Calculated properties

Compound	Space group	System	Method	Result
indium orthotantalate	Cmmm	-	DFT-r2SCAN	mass density 8.059 g cm⁻³; mean nearest-neighbour (NN) spacing 2.004 Å; unit cell dimension a 6.754 Å; lattice constant b 6.981 Å; lattice parameter c 3.144 Å; ⟨dNN⟩ (Ta site, 6-fold coordination) 1.998 Å
CuAu-ordered GaAlN2	P-4m2	+1.5% uniaxial strain along [001]	DFT (LDA)	average volume per atom 10.7 Å³/atom